First-principles data

1. low-density amorphous structure of InGaZnO4 at 5.24 grams per cubic centimetre, Ga atom (bonded to 4 O; 2.43 Å from the defect) at an O vacancy holding two H (charge +2; as one H on metal and a hydroxyl; the missing O was bonded to 2 Ga and 1 Zn; nearest metals Ga at 1.7 Å, Ga at 1.9 Å, In at 4.0 Å, Ga at 4.0 Å and Zn at 4.2 Å): r²SCAN (remark: not checked against measurements; a learned potential made the glass; without the cell's charged background, about 0.2 eV higher per unit of positive charge; with the core hole its sign may differ) initial-state ΔBE(Ga 1s) vs. the Ga mean in the defect-free film 0.09 eV, initial-state chemical shift of the Ga 1s XPS binding energy from the same atom's defect-free value 0.11 eV